Q: What does DFT (PBE) give for GaTaO4 [Cmc21]?
A: The density is 6.714 g/cm³, the mean distance to the nearest neighbour is 1.906 Å, the lattice constant a is 3.728 Å, the lattice constant b is 16.15 Å, the lattice constant c is 5.172 Å and the mean distance from the Ga site to its 6 nearest neighbours is 2.170 Å.

Task: estimate the PET-OMat-S (machine-learned potential) result for TiNiGeSi [Pm] (+1% uniaxial strain along [100]).
Answer: volume 14.5 Å³ per atom

Task: estimate the GFN1-xTB (tight binding) result for CuPt-ordered GaP0.5As0.5 (under biaxial strain of +0.75% in the (0001) plane) (remark: without LO-TO splitting).
Answer: highest zone-center phonon frequency 302 cm⁻¹

Task: estimate the DFT (PBE) result for RuCo2NiSi8 [C2/m] (-0.5% biaxial strain in the (010) plane) (remark: doubtful: the average over energy may be far from the value at the Fermi level itself, and can even change the other way).
Answer: density of states within about 0.4 eV of the Fermi level 0.370 states/eV per atom